Crystal & Symmetry & System & lab value & Functional & Remark & Result \\
\hline
tetragonal Al$_{4}$Fe$_{4}$LuV$_{4}$ & I4/mmm, tetragonal & - & - & DFT (PBE) & - & net magnetic moment 0.4 μB per atom \\
hexagonal GST147 & P$\bar{3}$m1, trigonal & uniaxial strain ∥ [0001]: +0.5% & GeSb4Te7 (amorphous): optical gap = 0.5 eV (film, optical transmission) & HSE06@PBE & doubtful: the step to a band edge, which was taken from another method's bands, may not hold here & calculated band gap 0.3 eV \\
tetragonal CuNaSe & P4/nmm, tetragonal & - & - & CHGNet 0.3.0 (machine-learned potential) & without LO-TO splitting & highest zone-center phonon frequency 144 cm⁻¹ \\
orthorhombic silicon(IV) selenide (SiSe$_{2}$) & Ibam, orthorhombic & uniaxially strained by -3.6% along [001], zero transverse strain & - & PBE+D3(BJ) & - & hole mass (harmonic mean over directions) 1.166 m_e; energy relative to the unstrained cell 11.40 meV/atom; uniaxial stress, positive in tension -3.553 GPa \\